First-principles data

Within rev-vdW-DF2, a neutral Pt monovacancy (V_Pt) in PtSSe (space group P-3m1) (24-atom supercell, referenced to the pure elements) is found to have an energy of formation of 2.9 eV.
A Bi dopant on a Ge site (Bi_Ge) in SnPtGe (space group F-43m) (1-in-8 replacement) was studied in SCAN+rVV10, where its density of states N(E) averaged over approximately E_F ± 0.4 eV equals 0.412 states/eV per atom.